| Compound | Symmetry | Case | Method | Remark | Result |
|---|---|---|---|---|---|
| gas-phase ion-pair formation e⁻ + Fe(CO)4(CNMe) → Fe(CO)4⁺ + CNMe⁻ (as loosely held pieces) + e⁻ | - | CNMe: methyl isocyanide | B2GP-PLYP-D3(BJ)//ωB97X-D3(BJ) | not checked against measurements; the double hybrid and the other functionals disagree; a ground state's spin is unsure | thermochemical threshold energy at 0 K 11.32 eV |
| clean Si0.25Ge0.75(001)-2×1 | - | band of the rock of SiH3 bonded to Si (mixed with the motion of the slab's own bonds; 2 modes per cell) at the reacting site after the step SiH4(g) → SiH3* + H* (at the two atoms of one dimer (bare Si and bare Si)), computational cell 2.5 nm² in area | r²SCAN+rVV10 | not checked against measurements; this method's intensities are noisy on Si and Ge, and weak ones by twofold or more; the product may have lower forms | infrared intensity (per cell, field normal to the surface) 0.7 km/mol |
| a-InGaZnO4 | - | O atom (bonded to 1 In and 2 Ga; 3.66 Å from the defect) at an O vacancy (charge 0; the missing O was bonded to 1 In, 1 Ga and 1 Zn; nearest metals Ga at 1.8 Å, In at 2.1 Å, Zn at 2.4 Å, Ga at 2.8 Å and Ga at 3.2 Å) | r2SCAN | not checked against measurements; a learned potential made the glass; it may ionize in a larger cell; with the core hole its sign may differ | initial-state O 1s binding-energy shift (relative to its element's mean in the defect-free film) 0.13 eV; initial-state O 1s binding-energy shift (relative to the same atom without the defect) -0.11 eV |
| gas-phase DEA reaction TaOCl3 + e⁻ → TaCl3⁻ + O | - | - | CCSD(T)//ωB97X-D3(BJ) | not checked against measurements; a large triples correction; a ground state's spin is unsure | thermochemical threshold energy at 0 K 6.87 eV |
| amorphous SiO2 with 4.1×10¹⁴ OH/cm² | - | inhibitor layer of methoxytrimethylsilane (bound by SiMe3(OMe) + H* → SiC3H9* + CH4O), 1.45 nm² of surface per supercell | r²SCAN+rVV10 | this method missed its lab check on layers' densities and losses; one patch of a glass that a learned potential made; the slab has a lower form; this layer may not form | saturation coverage (until sites run out or further molecules gain over 0.5 eV less than the first) 2.8 molecules per nm² |
| 4-atom Ti cluster on bare TiN(111), ending in Ti | - | lowest-energy 3D or upright configuration | PBEsol | includes a change of the slab's own moment; the slab's magnetism may be an artefact | shortest Ti-Ti distance within the cluster 2.36 Å; shortest distance to a surface Ti atom 2.37 Å; net Bader charge on the cluster -0.23 e; net Hirshfeld spin moment on the cluster 0.0 μB; adhesion energy against the free cluster frozen in this shape (positive if bound) 11.03 eV |
| amorphous Si3N4 with 4.3 NH2 and 4.3 NH per nm² versus amorphous SiO2 with 4.1 OH per nm² | - | initial uptake of dicarbonyl(cyclopentadienyl)(ethyl)ruthenium with no inhibitor, precursor at 10 Pa | transition-state theory on optB88-vdW//r²SCAN+rVV10 (no better than guessing on published processes) | r2SCAN+rVV10 missed its lab check on sticking probabilities; first steps on ideal surfaces, not a film's selectivity; one patch of a glass that a learned potential made; the slab has a lower form; this approach missed its lab check on selectivity; uptake on SiO2 is rough | log10 of the uptake rate on Si3N4 over that on SiO2 (150 °C) -7.4 |
| TiO2 (amorphous) | - | reaction Ti-O + H2O → Ti-OH + H-O of one molecule with one Ti-O bond, single reaction site picked for a low TS: breaking bond 1.88 Å, first shell of attacked Ti 5 O, first shell of leaving O 3 Ti, angles to the bond at leaving atom 101° and 127° | r²SCAN on r²SCAN+rVV10 geometries | the same calculation in r2SCAN+rVV10 missed its lab check on reaction energies; a learned potential made the glass; other bonds change too; the search is unsure in glasses with a metal; the attacked bond doesn't fully break | reaction energy (from the free gas and the empty glass, negative if favourable) -0.33 eV |
| clean (0001) surface of ruthenium | - | surface Ru atom (bonded to 9 Ru, and to C of the adsorbate; level with the adsorbate-free surface's top heavy atom; one of 3 alike) beside reacted AlHMe2 (split into CH4Al (on Ru) and CH3 (on Ru)), θ = 0.99 nm⁻² | r²SCAN ΔSCF on r²SCAN+rVV10 geometries | its lab check passed, but had no case like this; other products may be lower | core-level Ru 3d5/2 binding energy (from the Fermi level, calibrated to one measured line) 279.78 eV; core-level Ru 3d5/2 binding-energy shift (relative to the substrate's own line) -0.22 eV; initial-state part of the Ru 3d5/2 shift (relative to the substrate's own line) -0.15 eV; final-state (screening) part of the Ru 3d5/2 shift (relative to the substrate's own line) -0.07 eV |
| gaseous InMeBr2⁺ | - | doublet, cation of: dibromo(methyl)indium | ωB97X-D3(BJ) | - | Hirshfeld charge on the In atom 0.76 e; Hirshfeld charge on the methyl ligand 0.07 e; Hirshfeld charge on each Br atom 0.09 e; Hirshfeld spin population on the In atom 0.01; Hirshfeld spin population on the methyl ligand -0.01; Hirshfeld spin population on each Br atom 0.50 |
| alpha-Al2O3 | R-3c | C–Mg defect pair (CAl–MgAl), charge 0, atom: C with 3 O at 1.28 to 1.32 Å, part of the defect | r2SCAN | - | Bader charge of C (ground state) 2.32 e |
| gaseous MnCl(CO)4⁻ | - | doublet, anion of: tetracarbonylchloromanganese | ωB97X-D3(BJ) | - | largest C-Mn-Cl angle 131 degrees |
| gaseous WCl3(OH)⁻ | - | quartet, anion of: trichloro(hydroxo)tungsten | PBE0-D3(BJ)//ωB97X-D3(BJ) | the doublet is spin-contaminated, so the true gap may differ much | electronic energy of the doublet relative to the quartet 0.37 eV |
| HfO2 (Pca2₁) doped with Sn at 6.25% of the cation sublattice | - | (111) film with ε_xx = ε_yy = -2% in the film plane, one quasirandom Hf30Sn2O64 supercell, monodomain, index 1 for the long axis, index 3 for the polarization direction relative to fluorite | r2SCAN | not checked against measurements | piezoelectric constant e33 -1.66 C/m²; piezoelectric constant e31 -1.58 C/m²; piezoelectric constant e32 -1.52 C/m²; piezoelectric constant e15 -0.21 C/m²; piezoelectric constant e24 0.63 C/m² |
| polar orthorhombic (Pca21) HfO2 with Al on 12.5% of the cation sites, Ce on 6.25% of the cation sites and compensating vacancies on 3.12% of the O sites | - | stress-free, one quasi-random Hf26Al4Ce2O62 cell, single domain, axis 1 the long one and 3 along the polarization as counted from fluorite | HSE06 | not checked against measurements; the polar phase is strongly distorted | elastic constant C11 245 GPa; elastic constant C22 333 GPa; elastic constant C33 336 GPa; elastic constant C23 91 GPa; elastic constant C13 46 GPa; elastic constant C12 78 GPa |
| amorphous indium gallium zinc oxide with an atomic ratio of In:Ga:Zn = 2:2:1 | - | In atom (with a share of the trapped electrons; neighbours O at 2.15, 2.18, 2.27, 2.31 and 2.39 Å; nearest metal In at 2.83 Å; 2.74 Å from the defect) at interstitial H (charge -1; as a hydroxyl; nearest metals Ga at 2.4 Å, In at 2.6 Å, In at 2.7 Å, In at 3.2 Å and In at 3.2 Å) | r2SCAN | a learned potential made the glass; metals trap two of the electrons, and in HSE06 such forms are almost never as stable as charge +1; includes a lasting rearrangement of the glass | gain of s electrons in the atom's sphere (relative to the same atom without the defect) 0.07 |
| amorphous Ga-Zn oxide (Ga:Zn = 2:1) | - | O atom (neighbours Ga at 1.83 Å (which has 4 O), Ga at 1.86 Å (4 O), Ga at 1.89 Å (4 O)), defect-free, quenched sample 2 | LAK ΔSCF on r²SCAN geometries | not checked against measurements; a learned potential made the glass | core-level O 1s binding-energy shift (relative to its element's mean in the defect-free film) 0.44 eV |
| InCl3 on β-Si3N4(0001) with surface coverages of 6.0 NH2/nm² and 6.0 NH/nm² | - | molecular adsorption, coverage 0.67 nm⁻² | HSE06-D3//r²SCAN+rVV10 | not checked against measurements; counts from the monomer, though the vapour can be largely dimers | adsorption energy (negative if bound) -2.18 eV |
| aqueous Si(CH2SiH3)2(OH)-CH2SiH3 + H3O⁺ acid hydrolysis reaction (Si–C cleavage, cluster model of SiC or SiCO) | - | microsolvated by 3 additional H2O, c(etchant) = 1 mol/L, dissociative path | PBE0-D3(BJ)/SMD//B3LYP-D4 | this method missed its lab check; no saddle was found, so a constrained structure stands in for it; in ωB97M-V/SMD it lies below a neighboring minimum, so is no barrier from that side; probably too high, as the hydronium must stay beside the bond | Gibbs energy of the fourth transition state relative to the separated reactants (Si-O forms and H transfer, 25 °C) 109.0 kJ/mol |
| the gas-phase dissociative ionization e⁻ + SeHBr → SeH + Br⁺ + 2 e⁻ | - | - | ωB97M-V//ωB97X-D3(BJ) | not checked against measurements | thermochemical threshold energy at 0 K 13.70 eV |
| F2 adsorbed on freestanding graphene | - | coverage 0.77 per nm², reacted: split into 2 × F (on C), 1 F-F bond opened | rev-vdW-DF2//r²SCAN+rVV10 | not checked against measurements; other products may be lower | reactive adsorption energy from the gas (negative if exothermic) -2.00 eV |
| Mo | Im-3m | P randomly substituted for Mo, concentration of 6.0 per 100 host sites | PBEsol | - | typical distance from P to the nearest P 3.40 Å; typical distance from P to the nearest Mo 2.59 Å; typical distance from Mo to the nearest Mo 2.67 Å |
| monoclinic P21/c Hf0.5Zr0.5O2 with 6.25% cation-site Fe doping and 1.56% of O sites vacant for charge compensation | - | stress-free, Hf15Zr15Fe2O63 SQS supercell, one configuration | PBEsol | not checked against measurements | shortest edge of the pseudocubic cell 5.112 Å; middle edge of the pseudocubic cell 5.171 Å; longest edge of the pseudocubic cell 5.283 Å |
| antiparallel bilayer of ZrS2 on GaSe sliding from AbbA BaC to AbbA CbA stacking | - | anion positions in capital letters, lowest plane first, strained to remove the lattice mismatch | LDA | not checked against measurements | lattice constant 3.658 Å; change in the electrostatic potential step (vacuum above minus below) -14.7 mV; switchable 2D polarization (half the magnitude of the change in the vertical dipole per area) 0.065 pC/m; sliding barrier (out of AbbA CbA stacking) 26.85 meV per unit cell; sliding barrier per area (out of AbbA CbA stacking) 2.317 meV/Å²; sliding barrier (out of AbbA BaC stacking) 4.77 meV per unit cell |